DFT results

According to optPBE-vdW, tetragonal Sc3HfAg4 (P4/mmm) has a formation energy of -0.19 eV/atom.